Calculated properties

- ScCl3(AsH3) → ScCl3 + AsH3 (gas phase): PBE0-D3(BJ)//ωB97X-D3(BJ) (remark: not checked against measurements) BDE at 0 K 0.82 eV
- dissociation of GaCl2(OH2) into GaCl(OH2) and Cl in the gas phase: CCSD(T)//ωB97X-D3(BJ) (remark: not checked against measurements) BDE at 0 K 2.27 eV